Simulation summary

When Mn$_\text{Si}$ in rhodium silicide (RhSi) (Pnma, #62) is calculated with PBEsol on r2SCAN geometries (remark: not checked against measurements), the solution energy of Mn relative to bulk Mn and bulk Si is 2.80 eV. When Si$_\text{Ge}$–H$_\text{i}$ in diamond-cubic germanium (at the measured lattice, charge 0, spin 1/2, about C3v symmetry, nucleus: Ge with 4 Ge at 2.44 to 2.45 Å, 8.41 Å from the atom with the most spin, mean of 3 alike) is calculated with DD-PBE0 on HSE06 geometries (remark: this charge is never the stable one; probably depends on the cell's size), the Voronoi atomic spin population ρ is 0.009 electrons. When the etch step (*O)SiF(CH3)2 + HF(g) + H2O(g) → *OH + H2O(g) + SiF2(CH3)2(g) (HF breaking the last Si-O back bond, with H2O as the proton's relay) on α-cristobalite SiO$_2$(101) at a single-silanol coverage of 4.9 groups/nm² (1.63 nm² slab model) is calculated with HSE06-D3(BJ)//r2SCAN+rVV10 with a ωB97M-V cluster correction (remark: r2SCAN+rVV10 missed its lab check on barriers), the ΔE‡ relative to the adsorbed reactants is 0.89 eV, the energy of the transition state with respect to the infinitely separated reactants is -0.36 eV, the backward activation energy E$_a$,b (adsorbed products as reference) is 0.84 eV and the max(E$_{later}$ − E$_{earlier}$) over all pairs of states on the reaction pathway, desorption included is 1.30 eV. We ran rev-vdW-DF2 on TaCp2N adsorbed on N-terminated ε-TaN(10-11) (remark: an adsorbate's ring lies on the surface, and has nearly left its metal) and found that its d$_{max}$(C-C) within the adsorbate is 1.56 angstrom and its d(Ta–N) in the adsorbate is 1.92 angstrom. We ran LAK on r2SCAN geometries on a Zn atom (bonded to 5 O; to 4 O without the defect; 2.28 Å from the defect) at interstitial H (charge +1; as a hydroxyl; nearest metals Zn at 2.3 Å, Zn at 2.4 Å, In at 2.7 Å, Zn at 2.9 Å and In at 2.9 Å) in amorphous InZnO_x (In/Zn = 2/1) (remark: such values missed their lab check; a learned potential made the glass) and found that its ⁶⁷Zn NMR quadrupolar coupling parameter C_Q is -12.1 MHz. When B bound to the Si vacancy in palladium silicide (Pd$_2$Si) (P$\bar{6}$2m, #189) (energetically preferred Si site, 9 Pd in the coordination shell of B) is calculated with r2SCAN+rVV10 on rescaled r2SCAN geometries (remark: not checked against measurements; includes the vacancy's move to another kind of site), the ZPE-uncorrected E$_{bind}$(B_i–vacancy) with attraction taken as positive is 1.74 eV and the vacancy trap binding energy for the boron interstitial (attraction positive, r2SCAN ZPVE included) is 1.77 eV. When Zr(NMe2)4 adsorbed on hydroxylated β-Ga2O3(010), with 5.8 terminal OH and 5.8 bridging OH per nm² (coverage 0.73 per nm², reacted: ZrC8H26N4 (with H2 from the surface, on O)) is calculated with HSE06-D3//r2SCAN+rVV10 (remark: not checked against measurements; other products may be lower), the E$_{ads}$ for reactive adsorption from the gas phase (negative if exothermic) is -3.22 eV. We ran HISS on one H sitting in an O vacancy of amorphous In-Y oxide having In:Y = 5:1 (remark: a learned potential made the glass; not checked against measurements; in r2SCAN it would probably ionise first at some sites) and found that its σ of the lowest single-hop energy barrier over sites, metal-bound H → hydroxyl, charge +1 is 0.36 eV and its lowest single-hop barrier, standard deviation over sites (q = +1, H moves among the metals) is 0.77 eV. When the exit-channel complex of the gas-phase SnCl$_2$ + Ga(CH$_3$)$_3$ → Sn(CH$_3$)Cl + Ga(CH$_3$)$_2$Cl ligand exchange (S = 0) is calculated with r2SCAN-D4//ωB97X-D3(BJ) (remark: not checked against measurements), the relative enthalpy at 298 K (vs. separated reactants) is -108.3 kJ mol⁻¹. When the Cl-decorated N dangling bond at an Si–N–Si site close to the Si$_4$O$_5$N$_2$-on-Si(001) interface (4.5 Å from interface 2 on the amorphous Si$_4$O$_5$N$_2$ side) is calculated with HSE06 hybrid DFT (remark: one site in one model; the site was built around H, so may be tight; a lower structure may be missing; not checked against measurements), the Cl binding energy at fixed charge state q = 0 (free-atom reference, positive = bound) is 2.43 eV, the BE relative to gas-phase atomic Cl (E$_F$ − E$_V$ = 0 in Si, positive = favorable binding) is 2.08 eV, the binding energy E$_b$ with respect to a free Cl atom (E$_F$ at Si mid-gap, E$_b$ > 0 if bound) is 1.52 eV and the chlorine binding energy referenced to the free atom for a Fermi level at the silicon conduction band edge (positive when bound) is 0.96 eV. When Pb$_\text{Al}$ in yttrium aluminum garnet (YAG) (at the 16a Wyckoff position with 6 O nearest neighbours, average distance 1.92 Å) is calculated with HSE06 hybrid DFT (remark: this method missed its lab check), the upper limit of the stable charge-state range is 1 e and the lowest stable net charge is -1 e. We ran r2SCAN meta-GGA on a Ga atom (neighbours O at 1.78, 1.85 and 1.95 Å; H at 1.53 Å; nearest metal Ga at 3.17 Å; 1.53 Å from the defect) at an O vacancy holding two H (charge 0; as two H on metals; the missing O was bonded to 1 In and 2 Ga; nearest metals Ga at 1.6 Å, Ga at 2.1 Å, In at 2.4 Å, Ga at 3.2 Å and Ga at 3.6 Å) in amorphous In-Ga oxide (In:Ga = 1:5) (remark: such values missed their lab check; a learned potential made the glass; the sign means little, as η is near 1) and found that its nuclear quadrupole coupling constant C_Q of ⁷¹Ga is -27.5 MHz and its quadrupolar asymmetry is 0.94. We ran rev-vdW-DF2 on the elementary step BH$_3$* → BH$_2$* + H* on B-covered Ir(211) with 3.7 preadsorbed B atoms per nm² (lateral cell area: 1.09 nm²) (remark: this method missed its lab check on clean surfaces' barriers; no saddle was found on the path; the top lies below the separated reactants or products) and found that its energy of the highest point on the proposed path relative to the gas-phase reactant is -2.92 eV. When an O atom (neighbours Ga at 1.83 Å (which has 4 O), Ga at 1.93 Å (5 O), Ga at 2.08 Å (5 O)) in InGaZnO$_4$ (amorphous, quench rate = 270 K/ps) (quenched structure 5, no defects, broadening of 1 eV, energy axis shifted so the ZnO peak matches experiment) is calculated with r2SCAN with a full core hole (remark: not checked against measurements; a learned potential made the glass), the peak absorption cross section at the oxygen K edge (1st peak out of 3) is 0.99 Mb, the σ$_{abs}$ at O K-edge peak 2 of 3 is 1.02 Mb and the O K-edge XANES peak cross-section (peak 3 of 3) is 0.81 Mb. We ran r2SCAN+rVV10 on layered hexagonal (held flat) Zn0.67Mg0.33O with Sc on 8.33% of the cation sites and compensating vacancies on 4.17% of the cation sites (stress-free, one quasi-random Zn26Mg16Sc4O48 cell) and found that its volume per cation is 22.47 Å³ and its c/a axial ratio is 1.260. We ran r2SCAN ΔSCF on r2SCAN+rVV10 geometries on an F atom (in a molecule with no bond to the surface; bonded to Cl; one of 2 alike) of intact adsorbed ClF3 on amorphous Al$_2$O$_3$ bearing 7.2 fluorine atoms per square nanometer (coverage 0.90 × 10¹⁴ cm⁻²) (remark: not checked against measurements; one small patch, and a learned potential made the glass; the surface is metastable, as it has a lower form; partly dissociated, with a bond stretched by over 18%; a bond of the surface opens; less sure, as electrons probably drifted into a level that the hole pulls down) and found that its ΔBE F 1s vs. gaseous ClF$_3$ reference averaged over 2 F atoms bonded to Cl is 0.45 eV and its ΔBE_final(F 1s) vs. F bonded to Cl in gas-phase ClF$_3$, averaged over 2 atoms of this kind is -1.35 eV. When Be$_\text{i}$ in tungsten (W) (Pm$\bar{3}$n, #223) is calculated with r2SCAN meta-GGA, the QTAIM atomic charge q(Be) is 1.19 e, the μ(Be) is 0 μ_B, the defect relaxation volume is 9.5 Å³ and the d$_{min}$(Be-W) is 2.02 angstrom. When acetic acid on clean Ag(111) (0.87 intact molecules per nm²) is calculated with r2SCAN+rVV10, the net Bader charge of the adsorbate is -0.03 e and the work function shift upon adsorption is -0.70 eV. We ran r2SCAN ΔSCF on amorphous In-Ga-Zn oxide (In:Ga:Zn = 4:1:1) (defect-free, quenched sample 7) (remark: such values missed their lab check; a learned potential made the glass) and found that its mean O 1s − In 3d core-level binding energy difference minus that of crystalline In$_2$O$_3$ is 0.00 eV, its avg. O 1s − Ga 2p BE separation shift (sample minus β-Ga$_2$O$_3$ crystal) is -0.57 eV and its mean O 1s − Zn 2p core-level binding energy difference minus that of crystalline ZnO is -0.47 eV. When a parallel bilayer of CdI2-type CaBr2 in AbC BcA stacking (sites lettered from the bottom, anions in capitals) is calculated with r2SCAN+rVV10, the interlayer distance between facing atomic planes is 3.155 angstrom, the rigid-layer shear mode frequency is 15.6 cm-1 and the rigid-layer LBM frequency is 29.5 cm-1. When the band of the Si-H stretch of SiH bonded to three Si (one mode per cell) at the reacting site after the step SiH2Cl2(g) → SiHCl2* + H* (at an adatom and the nearest rest atom (bare Si and bare Si)) on clean Si(111)-2×2 with adatoms (A$_{cell}$ = 1.5 nm²) is calculated with DFT (PBEsol) (remark: not checked against measurements; the product may have lower forms), the out-of-plane IR intensity per cell is 3.5 km/mol. When C-substituted BAs (F-43m, As-site dopant fraction 3.12%, dopant concentration 1.1×10²¹ cm⁻³) (neutral dopants on a regular lattice, r2SCAN cell of the dopant-free crystal) is calculated with r2SCAN meta-GGA (remark: not checked against measurements), the spin-orbit correction to the Fermi level's depth below the valence band maximum of the undoped host with rigid bands at the same hole density is 0.064 eV. When the gas-phase addition Mo((CH3)3CN)2Cl2 + BCl3 → Mo(BCl2NC(CH3)3)((CH3)3CN)Cl3 is calculated with transition-state theory with Eckart tunneling on r2SCAN-D4//ωB97X-D3(BJ) (remark: not checked against measurements; may be far slower at low pressure), the log10 of the high-pressure-limit rate constant (cm³ molecule⁻¹ s⁻¹) at 100 °C is -18.8, the log10 of the high-pressure-limit rate constant (cm³ molecule⁻¹ s⁻¹) at 200 °C is -18.3, the log10 of the high-pressure-limit rate constant (cm³ molecule⁻¹ s⁻¹) at 300 °C is -17.9 and the log10 of the high-pressure-limit rate constant (cm³ molecule⁻¹ s⁻¹) at 400 °C is -17.6. We ran HSE06-D3(BJ)//r2SCAN+rVV10 on the reaction Ga-N-H* + BCl3 → Ga-N-BCl2* + HCl (next cycle's ligand exchange; following N-H* + GaMe3 → N-GaMe2* + CH4 and then N-GaMe2* + NH3 → N-GaMe(NH2)* + CH4 and then N-GaMe(NH2)* + NH3 → N-Ga(NH2)2* + CH4; the grafted Ga is bonded to one N and one NH2 of the surface) on β-phase Si$_3$N$_4$(0001) at coverages of 6.0 NH$_2$ nm⁻² and 6.0 NH nm⁻² (lateral cell size 1.50 nm²) and found that its slab LUMO energy relative to vacuum after the reaction step (any gaseous product removed) is -1.44 eV.